r2SCAN meta-GGA gives Y5SeS5 (space group C2/m) a reflectance (450 nm) of 7 %, a reflectance (550 nm) of 8 %, a reflectance (633 nm) of 47 % and a reflectance (650 nm) of 55 %. r2SCAN+rVV10 gives Sb-121 Mossbauer data on Au5Sb2Sn2 (space group C2/m) an isomer shift against InSb (Sb) of -2.09 mm/s, a quadrupole coupling (Sb) of -4.84 mm/s, a field gradient Vzz (Sb) of 11.0 ×10²¹ V/m² and a field gradient's asymmetry (Sb) of 0.40. r2SCAN meta-GGA predicts that Fe3CoGa (space group Cm) has a states at the Fermi level of 0.44 per eV per atom. r2SCAN meta-GGA predicts that La4Ni2Hg3 (space group P2/m) has an electrons per atom (filled shells, Hg 5d) of 9.8 and a band centre from the Fermi level (filled shells, Hg 5d) of -7.60 eV.